orthorhombic V-Co-Ag compound VCoAg (Imm2), (100)-oriented surface, slab thickness = 4.4 Å
functional: PBE
remark: doubtful
surface energy: 1.79 J/m2

rhombohedral bismuth telluride Bi2Te3 (R-3m)
functional: PBE+D3(BJ)
remark: doubtful: the gap is so narrow that the bands may be inverted
hole effective mass (harmonic mean over directions): 0.065 m₀
measured: hole mass 0.21 m_e (300 K)

monoclinic NiFeGeSi (P2_1)
functional: PBE
minimum interatomic distance: 2.309 angstrom

WMoO6 (Pmc21), sheet, 1 layer
functional: r²SCAN+rVV10
remark: doubtful
electron affinity χ: 7.66 eV

Ti3SiO8 (Immm)
functional: LDA
remark: doubtful: it includes the strain energy of another functional's geometry
formation energy from the elements: -3.26 eV/atom

Ta2SSe3 (Pm), sheet, 1 layer
functional: PBE+D3(BJ)
average nearest-neighbour interatomic distance: 2.528 angstrom
vertical distance between the top and bottom atoms: 3.419 angstrom
unit-cell parameter a: 3.405 angstrom
length of lattice vector b: 5.906 angstrom

CuHfZr (C2/m)
functional: SevenNet-l3i5 (machine-learned potential)
remark: doubtful: it relaxed to a cell whose proportions differ from the given one's by over 8%
GH: 17.78 GPa
VRH Young's modulus: 50.18 GPa
highest Gamma-point phonon wavenumber of the calculated cell: 190.8 cm^-1
enthalpy of mixing ΔH_mix from the C2/m end members CuZr2 and CuHf2: 5.747 meV/atom

trigonal barium zirconium titanium oxide Ba3Zr2TiO9 (P-3m1)
functional: PBE
formation energy from the elements: -3.25 eV/atom

hexagonal hafnium sulfide Hf2S (P6_3/mmc), neutral S self-interstitial (S_i), cell size N_atoms = 24
functional: PBE
remark: doubtful: the average over energy may be far from the value at the Fermi level itself, and can even change the other way
D(E) averaged from about 0.4 eV below to about 0.4 eV above EF: 0.479 states/eV per atom

cubic Ni-Cu compound NiCu2 (Fm-3m)
functional: EAM (force field)
V/N: 14.1 Å^3/atom

wurtzite ZnO, (10-10)-oriented surface, slab thickness = 11.4 Å
functional: PBE
average nearest-neighbour interatomic distance: 1.943 angstrom
separation of the film's two opposite outermost atomic planes: 9.463 angstrom
minimum interatomic distance: 1.865 angstrom

cubic ordered Sc0.25Al0.75N (Pm-3m), O at the N position (ON) (next to 6 Al), 25% O doping
functional: HSE06
remark: doubtful
net μ_spin per cell: 0.334 Bohr magnetons
largest single-site spin moment (m_max): 0.033 Bohr magnetons

trigonal Ni-Cu-Al compound NiCuAl4 (P3m1)
functional: LDA
D(E) averaged from about 0.4 eV below to about 0.4 eV above EF: 0.378 states/eV per atom

orthorhombic ordered AlP0.6As0.4 (Imm2)
functional: PBEsol
incompressibility: 80 GPa

orthorhombic ordered Ge0.5Si0.5O2 (Cmmm), Ag at the Si position (AgSi), 1/4 substitution
functional: B3LYP
remark: doubtful
net μ_spin per cell: 0.000 Bohr magnetons
largest single-site spin moment (m_max): 0.000 Bohr magnetons

C54 TiSi2 (Fddd), (100)-oriented surface, slab thickness = 5.9 Å
functional: LDA
work function φ: 4.00 eV
measured: TiSi2 (Fddd): work function 4.1 eV

orthorhombic ordered Mg0.5Zn0.5O (Cmmm), neutral Li interstitial (Li_i), 32-atom simulation cell, with respect to the elemental phases
functional: r2SCAN
formation enthalpy: 0.46 eV

tetragonal Co-Au compound CoAu (P4/mmm)
functional: EAM (force field)
incompressibility: 177 GPa

Nb3WO8 (C2/m)
functional: r2SCAN
formation energy from the elements: -2.55 eV/atom

BaCuRuAs2 (I-4m2), La substituting for Ba, 1 in 5
functional: PBE
unit-cell parameter a: 4.123 angstrom
unit-cell edge length c: 12.46 angstrom
average bond length at the dopant site (8 nearest neighbors): 3.362 angstrom
relative change in mean atomic volume: -2.652 %

zinc-blende BeTe, (110)-oriented surface, slab thickness = 13.9 Å
functional: revPBE
IP: 5.23 eV

hexagonal ordered Hf0.5Zr0.5N (P-6m2)
functional: revPBE
remark: doubtful
mean magnitude of the group velocity on the Fermi surface: 4.810 10⁵ m/s

rhombohedral ordered In0.5Ga1.5O3 (R3)
functional: PBEsol
unit-cell parameter a: 5.130 angstrom
unit-cell edge length c: 13.69 angstrom
ρ_calc: 6.707 g/cc
average nearest-neighbour interatomic distance: 1.955 angstrom
mean separation ⟨d⟩ between gallium and its 6 closest neighbors: 2.014 angstrom

Pb2TeS (P4/mmm)
functional: B3PW91
calculated bandgap: 1.08 eV